transition-state theory on r2SCAN+rVV10 gives an adsorbed Mn monomer on Cu(110) stretched biaxially by 1.5% (remark: not checked against measurements) a rate per path of hopping in the second easiest direction (25 °C) of 1.4e-06 s⁻¹, a rate per path of hopping in the second easiest direction (100 °C) of 0.0071 s⁻¹, a rate per path of hopping in the second easiest direction (250 °C) of 110 s⁻¹ and a rate per path of hopping in the second easiest direction (400 °C) of 25000 s⁻¹.
transition-state theory on PBEsol with r2SCAN+rVV10's prefactor predicts that a single Au adatom on clean InP(110) (remark: the same calculation in r2SCAN+rVV10 missed its lab check on barriers; the program warned about an electronic state) has a rate per path of hopping in the second easiest direction (25 °C) of 0.017 s⁻¹, a rate per path of hopping in the second easiest direction (100 °C) of 11 s⁻¹, a rate per path of hopping in the second easiest direction (250 °C) of 19000 s⁻¹ and a rate per path of hopping in the second easiest direction (400 °C) of 1.1e+06 s⁻¹.